{"formula": "Mo2MgLa4O12", "sg": "R-3", "xc": "r2SCAN+U", "density [g/cm3]": 6.68, "decomposition energy ΔE_d (compound minus competing phases) [meV/atom]": 25}
{"formula": "GaMo2C MAX phase", "sg": "P6_3/mmc", "xc": "DFT-LDA", "density [g/cm3]": 8.90, "decomposition energy ΔE_d (compound minus competing phases) [meV/atom]": 26, "Fermi-level density of states [per eV per atom]": 0.55, "experiment": "density 8.79 g/cm³ (theoretical density from lattice parameters)"}